Simulation summary

WC run on Mo3GeSi5 in Imm2, (010) surface, 9.6 Å film (remark: doubtful: it includes the strain energy of another functional's geometry) finished: specific surface energy = 2.99 J/m2
SCAN+rVV10 run on Ca₂AsH in P4/nmm, no. 129, (100) facet, 10.9 Å thick film (remark: doubtful: it includes the strain energy of another functional's geometry) finished: specific surface energy = 0.76 J/m2
SevenNet-0 (machine-learned potential) run on NaO₂Cl in C2/c, no. 15, (010) facet, 12.9 Å thick film finished: specific surface energy = 0.19 J/m2
optPBE-vdW run on Pt₇ZrSi₂ in I4/mmm, no. 139, (100) facet, 4.0 Å thick film (remark: doubtful: it includes the strain energy of another functional's geometry) finished: specific surface energy = 1.91 J/m2
PET-OMat-S (machine-learned potential) run on Mg7In2Ga2 in C2/m, (100) surface, 10.3 Å film finished: specific surface energy = 0.61 J/m2
DFT-r2SCAN run on α-cristobalite GeO₂, (100) facet, 12.5 Å thick film finished: specific surface energy = 0.59 J/m2
DFT-PBEsol run on half-Heusler IrTiAs, (110) facet, 6.2 Å thick film finished: specific surface energy = 1.98 J/m2
DFT-r2SCAN run on NiNbGe in I4/mmm, no. 139, (001) facet, 19.3 Å thick film finished: specific surface energy = 2.00 J/m2
MACE-MPA-0 (machine-learned potential) run on ZrPS in P4/nmm, (100) surface, 8.9 Å film finished: specific surface energy = 0.94 J/m2
DFT-HSE06 run on ZnPtTi₄ in P4/mmm, no. 123, (110) facet, 8.8 Å thick film (remark: doubtful: it includes the strain energy of another functional's geometry) finished: specific surface energy = 2.10 J/m2
DFT-r2SCAN run on Zr₈CN₂ in C2/m, no. 12, (010) facet, 7.7 Å thick film finished: specific surface energy = 1.92 J/m2
DFT-PBEsol run on Ir₂BaBAs in I4mm, no. 107, (100) facet, 7.9 Å thick film finished: specific surface energy = 1.36 J/m2